Calculations on KGeON (Pca2_1, No. 29) with DFT-HSE06 yield a calculated minimum vertical gap between the valence and conduction bands of 4.47 eV and a calculated E_g (with SOC) of 4.47 eV.
Calculations on Tl2CdSnS4 (I-42m, No. 121) with HSE06 with spin-orbit coupling where it matters, over all directions yield an average electron effective mass of 0.45 m0.
With r2SCAN+rVV10, we obtain for Cu2MgSiTe4 (I-42m) a calculated density of 5.22 g/cc, an energy relative to competing phases of 25 meV atom⁻¹ and a cohesive energy E_c of 3.41 eV/atom.
With DFT-r2SCAN, we obtain for NaSn (I41/acd) a bulk modulus K of 19 GPa.
With DFT-r2SCAN, we obtain for TbFe4Si2 (Pnnm) (no spin) a calculated density of 8.02 g/cc and a N(E_F) of 1.434 per eV per atom.
Calculations on CuBe2GaS4 (I-42m, No. 121) with DFT-r2SCAN yield a calculated density of 3.53 g/cc, an energy relative to competing phases of 27 meV atom⁻¹ and a cohesive energy E_c of 4.21 eV/atom.
Calculations on Zn2SiS4 (I-42m) with derived from AMSET without the carriers' screening of phonons (r2SCAN's bands fitted to HSE06's, with spin-orbit coupling), and from the phonons' Boltzmann equation (r2SCAN) yield a peak p-type ZT at 600 K with the lattice thermal conductivity scaled from 300 K of 0.057.
With r2SCAN+rVV10, we obtain for Sb4Se3S3 (P21/m) a calculated density of 5.16 g/cc, an energy relative to competing phases of 1 meV atom⁻¹ and a cohesive energy E_c of 3.15 eV/atom.
With r2SCAN+U+rVV10, we obtain for V3MoO6 (R3, No. 146) a rigidity modulus of 60 GPa and a Young modulus of 166 GPa.
Calculations on ordered Ta0.25Nb0.75 (Fm-3m, No. 225) with DFT-r2SCAN yield a square root of the Fermi-surface average of v_F² of 6.30 10⁵ m/s, a plasma frequency along the a axis of 8.83 eV, an unscreened plasma frequency along b of 8.83 eV and a ħω_p,c of 8.83 eV.
With r2SCAN+rVV10, harmonic, we obtain for Cs2SnAs2 (Ibam, No. 72) a minimum optical phonon frequency at q = 0 (r2SCAN, imaginary given as negative) of 38 1/cm, a max. phonon frequency at q = 0 (r2SCAN, without NAC) of 232 1/cm, a softest cell-doubling zone-boundary phonon in r2SCAN (imaginary frequencies given as negative) of -5 1/cm and an upper limit of the r2SCAN phonon spectrum of 234 1/cm.
Calculations on rhombohedral neodymium oxyfluoride with the Bethe-Salpeter equation for an X-ray absorption spectrum (on r2SCAN's bands) yield a Bethe–Salpeter F 1s photoabsorption cross section at the lowest-energy peak of 1.22 Mb.
With DFT-r2SCAN, we obtain for LaCuSb2 (P4/nmm) a ΔE_f of -0.83 eV/atom.
With r2SCAN+rVV10, we obtain for Ta4CoAs (P4/nbm, No. 125) (remark: the magnetic order is undecided) a net spin moment of 0.00 μB/atom.
Calculations on ordered Bi2Te1.5S1.5 (R3m, No. 160) with derived from AMSET without the carriers' screening of phonons (r2SCAN's bands fitted to HSE06's, with spin-orbit coupling), and from the phonons' Boltzmann equation (r2SCAN+rVV10) yield a peak p-type ZT at 600 K with the lattice thermal conductivity scaled from 300 K of 0.234.
With AMSET without the carriers' screening of phonons (r2SCAN's bands fitted to HSE06's, with spin-orbit coupling), we obtain for wurtzstannite copper cadmium germanium sulfide a μ_n at 600 K from AMSET of 141 cm2/V·s, a peak n-type thermoelectric power factor S²σ at 600 K from AMSET of 6.1 μW/(cm K²), a thermoelectric power from AMSET for 10¹⁹ electrons/cm³ at 600 K of -190 μV/K, a ZT at optimal n-type doping (T = 600 K, assumed κ_L) of 0.30, a second-best-axis μ_n at 600 K computed with AMSET of 138 cm2/V·s and a Fröhlich scattering rate for electrons in the pristine material at 600 K of 54.1 per ps.
With DFT-HSE06, we obtain for InGeSe3 (P-31m) a calculated bandgap of 1.52 eV.
Calculations on anti-K2NiF4-type Ca4Bi2O with DFT-r2SCAN yield a ΔE_f of -1.74 eV/atom.
Calculations on the (01-12) surface plane of Li2SrZn2Si2 (R-3m, No. 166) with DFT-r2SCAN yield a vacuum work function of 1.90 eV.
Calculations on Ba2CrNbO6 (P6_3/mmc, No. 194) with Boltzmann equation in r2SCAN+U (remark: without scattering by spins) yield a lattice thermal conductivity anisotropy κ_max/κ_min at 300 K (r2SCAN+U, BTE) of 1.08, a lowest directional κ_L at 300 K (r2SCAN+U, phonon BTE) of 4.86 W/(m·K) and a r2SCAN+U direction-averaged lattice thermal conductivity κ_L at 300 K of 5.11 W/(m·K).
With r2SCAN+rVV10, we obtain for the (01-12) surface plane of AgBi3 (R-3m, No. 166) (remark: perhaps lowered by a distortion) an E_surf of 0.60 J/m^2.
Calculations on the (230) surface plane of AgCu2PS4 (Pmn2_1, No. 31) with r2SCAN+rVV10 yield an E_surf of 0.45 J/m^2.
Calculations on A15 niobium-germanium with DFT-r2SCAN yield a calculated density of 8.57 g/cc, an energy relative to competing phases of 50 meV atom⁻¹ and a N(E_F) of 1.35 per eV per atom. As measured, it has a density of 8.47 g/cm³ (β-W type, X-ray density).
With DFT-r2SCAN, we obtain for CaFeOSe (Pnma) a mean linear thermal expansion coefficient at 300 K within the full quasi-harmonic approximation (r2SCAN) of 9.4 ppm/°C and a degree of cancellation of the positive thermal expansivity contribution by negative-γ phonon modes at T = 300 K (r2SCAN meta-GGA) of 7 %.